## wurtzite aluminum antimonide (P63mc)
DFT-PBEsol results
computed Eg^dir: 0.965 eV
expt.: AlSb (F-43m): smallest direct gap 2.3 eV (300 K)

## tetragonal MgSnO2 (magnesium tin oxide) (P4/nmm)
r2SCAN+D3(BJ)-ATM results
formation energy per atom: -1.97 eV/atom

## trigonal FeNi3Si2 (iron nickel silicide) (P-3m1), at the lattice parameters of PdNi3Si2
DFT-PBE results
magnetic moment: 0.29 μB/atom

## HfSSe, nanosheet, uniaxially strained by +3.2% along a shortest lattice vector, transverse dimensions unchanged
DFT-r2SCAN results
remark: doubtful
average electron effective mass: 0.41 m0